When oxygen interstitial in an amorphous Al$_{2}$O$_{3}$ capacitor stack with Pt(111) electrodes (within the electrode, d = 3.9 Å from interface 1, 9.9×10¹³ cm^-2) is calculated with LAK (remark: one site in one model; includes a wider rearrangement of the stack; another form of the defect shifts it differently; run without spin; only its sign was checked against measurements), the shift of the electron barrier (positive if the effective work function rises) is 0.12 eV. When nitrogen interstitial in an amorphous HfO$_{2}$ capacitor stack with Pt(111) electrodes (interface 1, 0.9 Å from the electrode's surface plane, 9.9×10¹³ /cm²) is calculated with LAK (remark: one site in one model; run without spin; only its sign was checked against measurements), the shift of the electron barrier (positive if the effective work function rises) is -0.01 eV. We ran LAK on V_O defect in a stack of a-Al$_{2}$O$_{3}$ sandwiched between Mo(110) electrodes (1.1 Å from the outermost atomic plane of the electrode at interface 1, coordinated by 1 Al and 3 Mo, 8.9×10¹³ cm⁻²) (remark: one site in one model; only its sign was checked against measurements) and found that its shift of the electron barrier (positive if the effective work function rises) is 0.07 eV. We ran r2SCAN on Al substituting for Ta in a stack of amorphous HfO$_{2}$ sandwiched between TaN(001) electrodes, with 4.8 nm⁻² of excess O (outermost electrode layer at interface 1, site coordinated by 5 N + 1 O, 8.0×10¹³ cm⁻²) (remark: one site in one model; only its sign was checked against measurements) and found that its shift of the electron barrier (positive if the effective work function rises) is 0.02 eV.